According to DFT-PBE, Zn2BaGe4 (I4/mmm, No. 139) has a theoretical energy band gap of 0.00 eV.
According to DFT-r2SCAN, α-CsSO2F (Pnma) has a density of 3.40 g/cm^3, a ΔE vs. competing phases of 53 meV/atom and a cohesion energy of 3.96 eV per atom.
According to PBE0, LiPO2F2 (Cc) has a theoretical minimum direct band gap of 8.74 eV, a density of 2.22 g/cm^3 and a ΔE vs. competing phases of -13 meV/atom.
According to r²SCAN+D4, (C2H6O2Se)(CH4O2Se) (P1, No. 1) has an E_form of -0.42 eV per atom.